Within r²SCAN+rVV10, SmYGeI2 (space group P3m1) is found to have a nearest-neighbour Y–Ge distance of 2.90 Å, a nearest-neighbour Sm–Ge distance of 2.93 Å, a nearest-neighbour Y–I distance of 3.15 Å and a nearest-neighbour Sm–I distance of 3.20 Å.